Computed values

Crystal & System & Method & Remark & RA_↑ [fΩ m²] & Specific resistance for spin-down electrons [fΩ m²] \\
\hline
manganese on the Al sublattice at the Σ3 (111)[1$\bar{1}$0] symmetric tilt grain boundary in NiAl with the CsCl structure & solute coverage 3.52 atoms/nm² & PBEsol + Landauer transport & the same calculation in r2SCAN missed its lab check on pure metals' clean boundaries; what a magnetic solute adds depends strongly on the functional; may not be converged & 1.46 & 2.71 \\